{"formula": "hexagonal lanthana", "sg": "P-3m1", "case": "hafnium replacing lanthanum complexed with a vacancy on the lanthanum sublattice (HfLa–VLa), charge -1, spin 1/2, about C1 symmetry, nucleus: La with 7 O at 2.32 to 2.89 Å, 2.65 Å from the atom with the most spin", "xc": "r2SCAN on HSE06 geometries", "remark": "this charge is never the stable one; not fully relaxed; the isotropic part lacks core polarization", "isotropic hyperfine constant a_iso of ¹³⁹La [MHz]": -10.9, "b(¹³⁹La) (A∥ = a_iso + 2b) [MHz]": 1.30}